According to r²SCAN, AuAgY2Ca2Te6 (Amm2) ((001) plane strained biaxially by +2%, remaining dimensions unchanged) has an energy relative to the unstrained cell of 6.827 meV/atom and a mean in-plane stress, positive in tension of 1.762 GPa.
At the PET-MAD-S 1.6 (machine-learned potential) level, Cd6S5Se (Pmm2) shows a shear modulus (Hill average) of 14.73 GPa, a Young's modulus (Hill average) of 40.77 GPa, a Poisson's ratio (Hill average) of 0.384, a longitudinal speed of sound in a polycrystal of 4.004 km/s, a transverse speed of sound in a polycrystal of 1.737 km/s and an elastic Debye temperature of 197.4 K.
According to r2SCAN+D3(BJ), ZnMgSe2 (R-3m) has a calculated smallest direct gap of 1.230 eV.
At the r²SCAN level, Ti2ZrN3 (P-6m2) (remark: doubtful) shows a phonon-limited resistivity at 300 K of 23 μΩ cm.
According to GGA-PBEsol, ferroelectric NaNO2 has an energy of formation of -1.0 eV/atom. When NaNO2 (Imm2) is measured, the formation enthalpy is -358 kJ/mol (298 K).
According to GGA-PBEsol, KO8 (F222) has a calculated band gap of 0.0 eV.
At the HSE06 level, AlAuTi (Immm) (remark: doubtful: it includes the strain energy of another functional's geometry) shows an energy of formation of -0.5 eV/atom.
According to HSE12s, Lu3Pd6AgAu2 (C2/m) has a calculated band gap of 0.0 eV.
At the LDA level, β-ZrSi (remark: doubtful) shows a mean Fermi velocity of 5.011 10⁵ m/s.
At the PET-OMAD-S (machine-learned potential) level, HfSi5C6 (R3) shows a bulk modulus of 194 GPa.
At the DSH level, CaSnC4N4S4 (C2) (on the lattice of CaPbC4N4S4) shows a calculated band gap of 4.3 eV.
At the r²SCAN level, AlGa3Sb3As (Pm) shows a mean distance from Sb to its 4 nearest neighbours of 2.641 Å and a mean distance from As to its 4 nearest neighbours of 2.529 Å.
At the r²SCAN level, Cd2SrH6 (P-31m) shows a density of 4.142 g/cm³, a mean distance to the nearest neighbour of 2.084 Å, a lattice constant a of 5.313 Å, a lattice constant c of 5.223 Å and a mean distance from Cd to its 6 nearest neighbours of 2.040 Å.
At the r²SCAN level, Al2Ga3PAs4 (R3m) (uniaxial ε_[11-20] = -2.4%, ε_⊥ = 0) (remark: without LO-TO splitting) shows a top optical phonon of 394 cm-1.
At the OFR2 level, AlNiCo2 (P4/mmm) shows a density of states within about 0.4 eV of the Fermi level of 0.935 states/eV per atom, a spin polarisation near the Fermi level of -65.37 % and a largest spin moment on one atom of 1.456 μB.
At the r²SCAN level, SnPtBaGe2 (I4mm) shows a volume of 24 Å³/atom.
At the r²SCAN level, BiNi6V (P4/mmm) shows a calculated band gap of 0.0 eV.
At the HSE06 level, ferroelectric NbLiO3 (R3c) (biaxially strained by +1% in the (11-20) plane) shows a lowest optical phonon at the zone centre (negative if imaginary) of 151.5 cm⁻¹.
At the r²SCAN level, V2ScN (Cmmm) shows a volume of 13 Å³/atom.
At the GGA-PBEsol level, GaFe5 (Cmmm) (biaxially strained by +1.6% in the (001) plane) shows a density of states within about 0.2 eV of the Fermi level of 0.927 states/eV per atom, a spin polarisation near the Fermi level of -13.73 %, a largest spin moment on one atom of 2.358 μB, an energy relative to the unstrained cell of 2.651 meV/atom and a mean in-plane stress, positive in tension of 2.153 GPa.
At the GGA-PBEsol level, Al3PtMoTi (Amm2) shows a volume of 15 Å³/atom.
At the GGA-PBEsol level, Ni4Mn3Co (P4/mmm) (+0.8% [110] uniaxial strain) (remark: not the ground state) shows a mean transverse strain of -0.278 %.
According to r2SCAN+rVV10, VHf2S3Se3 (R3) (remark: without LO-TO splitting) has a top optical phonon of 319 cm-1.
According to r²SCAN, MoNb2Al9 (Fmmm) has an energy of formation of -0.4 eV/atom.
At the rSCAN level, MgRh2In (Fm-3m) shows a density of states within about 0.2 eV of the Fermi level of 0.320 states/eV per atom and a mean Fermi velocity of 7.272 10⁵ m/s.
At the GGA-PBEsol level, SrMg2Sb2O8 (R-3) shows a calculated smallest direct gap of 2.010 eV.
According to r²SCAN, Ge4Te3Se (R3m) (remark: doubtful: it includes the strain energy of another functional's geometry) has an energy of mixing from GeTe and GeSe in the R3m structure of 8.770 meV/atom.
According to GGA-PBEsol, B2 MnNi (Pm-3m) (uniaxial ε_[110] = +1.6%, ε_⊥ = 0) has a net moment of 2.2 μB/atom.
According to HSE06, Sc6GaN7 (I4/mmm) has a calculated smallest direct gap of 1.051 eV.
At the TM level, ZnCdMg2O4 (P-4m2) shows a volume of 13 Å³/atom.
At the GGA-PBEsol level, AgZn2Al (I-4m2) (remark: without LO-TO splitting) shows a top optical phonon of 234 cm-1.
According to LAK, LuAlWO6 (P312) (remark: doubtful: it includes the strain energy of another functional's geometry) has an energy of formation of -3.1 eV/atom.